Calculated properties

[DFT (r2SCAN)] Hf2NbC2 (11-1) (space group C2/c): surface formation energy = 2.42 J/m²
[DFT (r2SCAN)] olivine-type Ca2SiSe4 (100): surface formation energy = 0.48 J/m²
[DFT (r2SCAN)] Lu2MgSe4 (311) (space group Fd-3m): surface formation energy = 0.72 J/m²
[DFT (r2SCAN)] Ba17PbCr12S36 (201) (space group C2) (remark: may be polar): surface formation energy = 0.67 J/m²